Simulation summary

Calculations on KSrBiCl6 (P-31c) with r²SCAN+rVV10 yield a main component Vzz of the EFG tensor at K of 0.46 ×10²¹ V/m², a η of the EFG at K of 0.00, a magnitude of CQ(K) of 0.665 MHz, a highest pure quadrupole resonance frequency of potassium of 0.332 MHz, a main component Vzz of the EFG tensor at Sr of 2.44 ×10²¹ V/m² and a η of the EFG at Sr of 0.00.
Calculations on CaSc2Pd9 (P4/mmm) with r2SCAN yield a resistivity–mean free path product along the worst axis of 15.0 ×10⁻¹⁶ Ω m².
Calculations on RbScP2S7 (C2) with r²SCAN + spin-orbit coupling yield a band gap Eg including spin-orbit coupling (r2SCAN) of 2.33 eV.
With r2SCAN, we obtain for MgRh4CuGa2 (P4/mmm) a real permittivity ε′ at 633 nm of -0.54 and an imaginary part of the dielectric function at 633 nm of 17.
With r²SCAN+rVV10, we obtain for SrSb3Se6 (P2_1/m) a G-modulus of 14.1 GPa, a Young's modulus of elasticity of 37.1 GPa, a lateral contraction ratio ν of 0.31, a density of 5.49 g/cm³, an incompressibility K of 32.1 GPa and a universal anisotropy of 2.1.
With r2SCAN, we obtain for Zr5HgIn4 (P4/mmm) a spectral reflectance R(λ) at 450 nm of 46 %, a spectral reflectance R(λ) at 550 nm of 45 %, a spectral reflectance R(λ) at 633 nm of 47 % and a spectral reflectance R(λ) at 650 nm of 47 %.
Calculations on CuSn(NH3)2(OH)6 (P-1) with r²SCAN+U+rVV10 yield a N 2p orbital occupancy per atom of 4.3, a centroid of the occupied N 2p PDOS (E_VBM = 0) of -5.41 eV, a H 1s orbital occupancy per atom of 0.4, a centroid of the occupied H 1s PDOS (E_VBM = 0) of -6.35 eV, a Cu 3d orbital occupancy per atom of 9.2 and a centroid of the occupied Cu 3d PDOS (E_VBM = 0) of -3.10 eV.
With r2SCAN, we obtain for Sr2Ni4Ga3Ge (P-4m2) a ⟨q_Bader⟩(Sr) of 1.36 e, a ⟨q_Bader⟩(Ni) of -0.53 e, a ⟨q_Bader⟩(Ga) of -0.09 e and a ⟨q_Bader⟩(Ge) of -0.33 e.
With r2SCAN, we obtain for K3MnH6 (Fm-3m) an n-type DOS effective mass of 2.9 mₑ, an electron effective density of states (Nc) at 300 K of 1.2e+20 cm⁻³, an energy distance to the next-lowest conduction band with the same spin orientation of 0.00 eV, a hole mass of 11 mₑ, an effective hole mass for density of states calculations of 10 mₑ and an effective density of states at the valence band edge at 300 K of 8.3e+20 cm⁻³.
Calculations on NaUICl4 (C2/m) with r²SCAN+U yield an E_above_hull of 41 meV per atom and a density of 3.30 g/cm³.
Calculations on RbGeTaS5 (P-1) with r²SCAN+rVV10 yield a G-modulus of 14.6 GPa, a Young's modulus of elasticity of 36.4 GPa, a lateral contraction ratio ν of 0.25, a density of 4.19 g/cm³, an incompressibility K of 20.0 GPa and a universal anisotropy of 2.9. Measurements on RbGeTaS5 (triclinic) find a density of 4.149 g/cm³ (calculated from X-ray cell).
Calculations on Pd2AlSn (P4/mmm) with r2SCAN yield an unscreened Drude plasma frequency ħω_p of 6.28 eV, a minimum unscreened plasma energy over polarizations of 4.80 eV, a lowest plasmon energy ħω_pl of 16.58 eV, a plasmonic FOM (−Re ε/Im ε) at 633 nm of 0.50, a solar absorptance αs (opaque) of 33 % and a visible light transmittance of a 10 nm film of 25 %.
With r²SCAN shifted to the HSE06 gap, we obtain for Ca2ScNbO6 (C2/m) a RI (long-wavelength limit) of 2.06, a high-frequency dielectric constant of 4.24, an index of refraction at 589 nm of 2.11, a birefringence Δn at long wavelengths of 0.021, an optical anisotropy Δn (589 nm) of 0.023 and a νd of 29.
Calculations on RbCd2Cl5 (Cmcm) with r²SCAN+rVV10 shifted to the HSE06 gap yield a refractive index along the a axis at 589 nm of 1.81, a nb(589 nm) of 1.82 and a nc(589 nm) of 1.84.
With r²SCAN+U, we obtain for Mg5CoO6 (C2/m) an avg. spin mag. moment per Co (own + induced) of 3 Bohr magnetons.
With r2SCAN, we obtain for Ti5Ga3Al (P6_3/mcm) a maximum integrated spin magnetization within an atomic sphere of 0.52 Bohr magnetons.
Calculations on HfSnSi2O7 (C2) with r2SCAN yield a hole effective mass at 25 degrees from the direction perpendicular to the ab plane of 1.2 mₑ, a hole mass along the b-axis of 2.8 mₑ and a hole effective mass at 5° from [10−1] of 19 mₑ.
With r²SCAN+rVV10, we obtain for Ag2HgGeTe3Se (Cm) a conduction-band effective mass of 0.13 mₑ.
With r2SCAN, we obtain for AgAu5Sn (C2/c) an E_f of 0.00 eV/atom.
Calculations on La4Ni2C5 (Pmm2) with r2SCAN yield an E_f of -0.27 eV/atom.
With r²SCAN+rVV10, we obtain for (C2H10N2)Br2 (C2/m) a bulk elastic modulus of 19 GPa.
With r2SCAN, we obtain for RbKGa2H8 (R-3) an E_above_hull of 13 meV per atom, a cohesion energy of 2.41 eV/atom and a density of 2.26 g/cm³.
With r2SCAN, we obtain for MoGa3 (C2/m) a Mo 4d projected DOS at the Fermi level (states/eV per Mo atom) of 0.091, a Ga 4s projected DOS at the Fermi level (states/eV per Ga atom) of 0.001 and a Ga 4p projected DOS at the Fermi level (states/eV per Ga atom) of 0.006.
Calculations on BaAgCrSe3 (P2_1/m) with r2SCAN yield an E_above_hull of 52 meV per atom, a cohesion energy of 3.81 eV/atom and a density of 6.10 g/cm³.
Calculations on CaMgAu6 (P4/mmm) with r2SCAN yield a resistivity–mean free path product along the worst axis of 10.5 ×10⁻¹⁶ Ω m².
With r2SCAN, we obtain for TiTa14Ru (Cmmm) a ⟨q_Bader⟩(Ti) of 1.02 e, a ⟨q_Bader⟩(Ta) of 0.04 e and a ⟨q_Bader⟩(Ru) of -1.58 e.
Calculations on Sb4PTe7 (P-3m1) with r²SCAN+rVV10 yield a Bader volume averaged over Sb sites of 25.9 Å^3, a Bader volume averaged over P sites of 20.8 Å^3 and a Bader volume averaged over Te sites of 35.4 Å^3.
With r2SCAN, we obtain for Zr4As3 (I-43d) a theoretical band gap of 0.00 eV.
With r2SCAN, we obtain for La5Pd2Ge (I4/mcm) a La 5d orbital occupancy per atom of 2.1, a mean energy of the filled lanthanum 5d states measured from the Fermi level of -1.71 eV, a La 4f orbital occupancy per atom of 0.2, a mean energy of the filled lanthanum 4f states measured from the Fermi level of -1.58 eV, a Pd 4d orbital occupancy per atom of 9.2 and a mean energy of the filled palladium 4d states measured from the Fermi level of -3.56 eV.
Calculations on AgHg2O2(NO3) (Pnma) with r²SCAN+rVV10 yield an O 2p orbital occupancy per atom of 4.8 and a centroid of the occupied O 2p PDOS (E_VBM = 0) of -3.97 eV.
With r²SCAN+U, we obtain for Ca3Mg2Fe(CO3)6 (P-1) a hydrostatic pressure coefficient of the energy gap of -16.3 meV/GPa, a theoretical band gap volume deformation potential of 1.54 eV, a log-log slope of magnetic moment versus volume of 0.01 and an incompressibility K of 94.7 GPa.
With r2SCAN, we obtain for MnTa6C3S6 (C2/m) a Mn 3d orbital occupancy per atom of 5.3, a mean energy of the filled manganese 3d states measured from the Fermi level of -3.79 eV, a Ta 5d orbital occupancy per atom of 3.8, a C 2p orbital occupancy per atom of 3.4, a mean energy of the filled carbon 2p states measured from the Fermi level of -5.20 eV and a S 3p orbital occupancy per atom of 4.6.